DFT results

Within transition-state theory on r2SCAN-D4//PBE0-D3(BJ), the gas-phase reaction Ga(OiPr) → Ga(OH) + propene (remark: not checked against measurements) is found to have a log10 of the high-pressure rate constant in s⁻¹ (200 °C) of -13.4, a log10 of the high-pressure rate constant in s⁻¹ (300 °C) of -8.6 and a log10 of the high-pressure rate constant in s⁻¹ (400 °C) of -5.2.
the gas-phase reaction AlH2(tBu) → AlH3 + Me2C=CH2 was studied in transition-state theory on CCSD(T)//PBE0-D3(BJ) (remark: not checked against measurements), where its log10 of the high-pressure rate constant in s⁻¹ (200 °C) equals -1.2, its log10 of the high-pressure rate constant in s⁻¹ (300 °C) equals 1.2 and its log10 of the high-pressure rate constant in s⁻¹ (400 °C) equals 3.0.
Within transition-state theory on r2SCAN-D4//PBE0-D3(BJ), the gas-phase reaction PH2(NEtMe) → PH3 + MeN=CHMe (remark: not checked against measurements) is found to have a log10 of the high-pressure rate constant in s⁻¹ (200 °C) of -21.0, a log10 of the high-pressure rate constant in s⁻¹ (300 °C) of -15.0 and a log10 of the high-pressure rate constant in s⁻¹ (400 °C) of -10.8.
the gas-phase reaction Zr(nPr)(OMe)3 → ZrH(OMe)3 + propene was studied in transition-state theory on r2SCAN-D4//PBE0-D3(BJ) (remark: not checked against measurements), where its log10 of the high-pressure rate constant in s⁻¹ (200 °C) equals -0.4, its log10 of the high-pressure rate constant in s⁻¹ (300 °C) equals 2.0 and its log10 of the high-pressure rate constant in s⁻¹ (400 °C) equals 3.7.
Within transition-state theory on ωB97M-V//PBE0-D3(BJ), the gas-phase reaction InH2(NMe2) → InH + HNMe2 (remark: not checked against measurements) is found to have a log10 of the high-pressure rate constant in s⁻¹ (200 °C) of -9.5, a log10 of the high-pressure rate constant in s⁻¹ (300 °C) of -5.4 and a log10 of the high-pressure rate constant in s⁻¹ (400 °C) of -2.5.
Within transition-state theory on PBE0-D3(BJ), the gas-phase reaction S(OtBu)2 → S(OH)(OtBu) + Me2C=CH2 (remark: not checked against measurements) is found to have a log10 of the high-pressure rate constant in s⁻¹ (200 °C) of -7.6, a log10 of the high-pressure rate constant in s⁻¹ (300 °C) of -3.8 and a log10 of the high-pressure rate constant in s⁻¹ (400 °C) of -1.1.
the gas-phase reaction GaMe2(NHEt) → GaMe2(NH2) + C2H4 was studied in transition-state theory on CCSD(T)//PBE0-D3(BJ) (remark: not checked against measurements; a lower saddle may have been missed), where its log10 of the high-pressure rate constant in s⁻¹ (200 °C) equals -18.9, its log10 of the high-pressure rate constant in s⁻¹ (300 °C) equals -13.3 and its log10 of the high-pressure rate constant in s⁻¹ (400 °C) equals -9.2.
Within transition-state theory on PBE0-D3(BJ)//ωB97M-V, the gas-phase reaction Pb(OtBu)4 → Pb(OH)(OtBu)3 + Me2C=CH2 (remark: not checked against measurements) is found to have a log10 of the high-pressure rate constant in s⁻¹ (200 °C) of -10.3, a log10 of the high-pressure rate constant in s⁻¹ (300 °C) of -5.9 and a log10 of the high-pressure rate constant in s⁻¹ (400 °C) of -2.8.